DFT results

Crystal, Space group, System, Functional, Result, experiment
AlBeB, "F-43m, #216", -, r2SCAN+rVV10, ρ_calc 2.57 g cm⁻³; ΔE vs. competing phases -31 meV per atom; atomization energy per atom 4.73 eV/atom; total density of states (TDOS) at E_F 0.02 per eV per atom, -
InN3, R-3m, -, r2SCAN meta-GGA, magnetic moment per atom 0.00 Bohr magnetons per atom, -
K3Ba(C2)(CN)3, Amm2, -, derived from G₀W₀@HSE06, G₀W₀ quasiparticle gap opening relative to HSE06 2.08 eV, -
orthorhombic ZnCu2GeS4, -, -, r2SCAN+rVV10, volume 18.3 Å3/atom, -
ScYH4, "P4/mmm, #123", -, DFT (PBE), volume 10.4 Å3/atom, -
Tc3Ta2Ti4, "I4mm, #107", -, r2SCAN meta-GGA, ΔH_f -0.37 eV/atom, -
Pb2Bi2O4Te, I41/amd, -, r2SCAN+rVV10, ρ_calc 7.87 g cm⁻³; ΔE vs. competing phases 79 meV per atom; atomization energy per atom 3.86 eV/atom, -
BeRu3Ti3Ge2, "P-62m, #189", -, r2SCAN meta-GGA, G 121 GPa; elastic modulus (E) 303 GPa, -
Ag3TeI, R3, -, r2SCAN meta-GGA, ΔH_f -0.16 eV/atom, -
Pr2CoTiO6, P21/c, -, r2SCAN+U, ρ_calc 6.58 g cm⁻³; ΔE vs. competing phases -34 meV per atom, -
Pt3Ru, "Pm-3m, #221", "double counting: fixed, kelvin: 600", PBEsol+DMFT at 600 K with a fixed double counting, share of the density of states projected onto magnetic ions at the poorer gap edge in dynamical mean-field theory (0 if there is no gap or a wide band sets it) 0.0 %, -
MoO(PO4), Cc, -, r2SCAN+U, ρ_calc 3.96 g cm⁻³; ΔE vs. competing phases 6 meV per atom, "MoO(PO4) (P4/n): density = 4.06 g/cm³ (single crystal, directly measured density)"
Mo2V3O12, "P-1, #2", -, r2SCAN meta-GGA, maximum atomic magnetic moment μ_max 1.52 μ_B; μ_0M 0.00 T; energy of the lowest non-ferromagnetic order relative to the ferromagnetic state -8 meV per magnetic atom, -
PdFeCsF6, "Pmmm, #47", -, r2SCAN+U, magnetic moment per atom 0.00 Bohr magnetons per atom, -
TaCuRb2S4, "C2, #5", -, r2SCAN+rVV10, magnetic moment per atom 0.00 Bohr magnetons per atom, -
CrFe3O6, "R32, #155", transition: Néel, r2SCAN+U fit to orders, Weiss temperature θ from a fit to spin-configuration energies -861 K; spin-wave bandwidth (total-energy mapping method) 99 meV; spin-wave velocity (total-energy mapping) 27.8 km s⁻¹, -